Calculated properties

SOGGA run on HfPtPdCu (I-4m2), (100) surface, 5.9 Å film finished: work function = 4.4 eV
rMS-RPBEl run on orthorhombic MnAl6, Cd-for-Mn substitution (Cd_Mn), on 1 of 6 sublattice sites finished: near-Fermi-level density of states (DOS, window half-width ≈ 0.4 eV) = 0.339 states/eV per atom